LDA gives a (110) surface slab of BiNa₃ (t ≈ 13 Å, outermost Na atoms replaced with Ag) a work function of 3.71 eV.
PBE gives the (110) surface of Mo in Im-3m (15.7 Å film) a density of states within about 0.2 eV of the Fermi level of 0.790 states/eV per atom.
PBE predicts that a neutral Ti vacancy in TiO2-II in Pbcn (24-atom cell) has a net spin moment of the cell of 4 μB and a largest spin moment on one atom of 0.561 μB.
PBE predicts that N substituting for O (site 1 of 3) in Na5MnO4 in Pmn21 (6.25% N) has a lattice constant a of 7.841 Å, a lattice constant b of 6.080 Å, a lattice constant c of 5.906 Å, a mean distance from the doped site to its nearest neighbour of 1.731 Å and a change in volume per atom of 0.504 %.
PBE+D3(BJ) gives a 2D form of ReMoSe₄ in Cm (2 monolayers) a work function of 4.16 eV.
PBEsol predicts that the (110) surface of NbRu2Al in Fm-3m (8.7 Å film) has a work function of 4.58 eV.
r2SCAN predicts that Ge3Si5 in P3m1 has a theoretical widest gap near the Fermi level of 0.518 eV and a theoretical gap between filled and empty levels of 0.518 eV.
rev-vdW-DF2 predicts that the (110) facet of Hf₃CN₂ in I4/mmm (4.6 Å slab) has a density of states within about 0.2 eV of the Fermi level of 0.455 states/eV per atom.
r2SCAN predicts that the (110) facet of PaSO in F4̄3m (4.2 Å slab) has a surface energy of -0.13 J/m2.
PET-OMat-S (machine-learned potential) predicts that the (0001) facet of A-Gd₂O₃ (11.5 Å slab) has a surface energy of 0.70 J/m2.
PBE gives GaAgK₂F₆ in Fm3̄m a static dielectric constant of 18.7.
PBE gives MnCdTe₂ in P3̄m1 (remark: not the ground state) a volume of 26.8 Å³/atom.
LDA predicts that the (010) facet of NiHfGeSi in P2₁/m (7.3 Å slab) (remark: doubtful: it includes the strain energy of another functional's geometry) has a surface energy of 2.05 J/m2.
PBEsol gives alpha-SnCsI₃ a formation energy of -1.11 eV/atom.
PET-OMat-S (machine-learned potential) gives As on the Te site (site 2 of 4) in a sheet of BiSbSeTe₂ (1/8 substitution) a substitution energy of 0.91 eV.
WC gives the (001) facet of C54 TiGe₂ in Fddd (10.9 Å slab) (remark: doubtful: it includes the strain energy of another functional's geometry) a surface energy of 1.74 J/m2.
rev-vdW-DF2 predicts that GaIn₂B₃N₆ in P6̄ has a formation energy of -0.32 eV/atom.
PBEsol gives As on the Sn site in PbSn₃Co₄Nb₄ in P4̄3m (1/6 substitution) a lattice constant a of 5.883 Å, a mean distance from the doped site to its 4 nearest neighbours of 2.443 Å and a change in volume per atom of -1.507 %.
PBE gives the (001) facet of PtTiSi in Pnma (11.1 Å slab) a surface energy of 2.25 J/m2.
rSCAN predicts that a 2D form of BP in P6₃/mmc (1L) has an electron affinity of 4.27 eV.
PET-OMAD-S (machine-learned potential) gives SnSi₄GeC₄ in Cm a shear modulus (Hill average) of 106.5 GPa, a Young's modulus (Hill average) of 260.8 GPa, a highest zone-centre vibration of the computed cell of 838.7 cm⁻¹, an energy of mixing from SnSi4Ge5 and SnSi4C5 in the Cm structure of 161.7 meV/atom, a Poisson's ratio (Hill average) of 0.225 and a Vickers hardness (empirical estimate) of 16.08 GPa.
HSE06@PBE gives a 2D form of Si₂Ge₂H (bromine replacing the outermost hydrogen) a theoretical band gap of 0.88 eV.
r2SCAN predicts that N substituting for S (site 1 of 2) in Sn2S3Te in Ima2 (1 in 12) has a theoretical gap between filled and empty levels of 0.000 eV.
r2SCAN gives neutral antisite Ni on the Ti sublattice (site 2 of 2) in NiCoTi₂Si₂ in Pmn2₁ (24-atom cell, chemical potentials of the pure elements) (remark: doubtful: it includes the strain energy of another functional's geometry) a formation energy of 2.05 eV.